Computed values

Compound; System; Method; Remark; Result
substrate-free film comprising 4 (111) cation planes of the cubic ZrO2 crystal (P-43m); no adsorbates, symmetry imposed; r²SCAN+rVV10; "not checked against measurements; keeps its phase only while its symmetry is held; the k-mesh can miss a band edge"; "electron affinity (from the bulk band edge, face with the higher vacuum level) 3.02 eV; electron affinity (from the bulk band edge, face with the lower vacuum level) 2.95 eV"
a free-standing (111) film of 3 cation layers cut from non-polar orthorhombic (Pbcn) HfO2; indexed on a 4.9 × 5.7 × 5.2 Å cell, bare; r²SCAN+rVV10; "not checked against measurements; it may have no barrier to the lower form; only metastable; the k-mesh can miss a band edge"; electron affinity (from the bulk band edge, mean of both faces) 2.46 eV